formula, case, theory, remark, C_Q(¹⁷O) [MHz], quadrupolar asymmetry parameter ηQ
"InGaZnO₄ (amorphous, low density, 5.24 g/cm³)", "O atom (bonded to 2 In and 1 Ga; 3.48 Å from the defect) at interstitial H (charge -1; as a hydroxyl; nearest metals Ga at 2.5 Å, In at 2.6 Å, In at 2.9 Å, Ga at 2.9 Å and In at 3.0 Å)", r²SCAN, "such values missed their lab check; a learned potential made the glass; metals trap two of the electrons, and in HSE06 such forms are almost never as stable as charge +1; includes a lasting rearrangement of the glass", 5.48, 0.57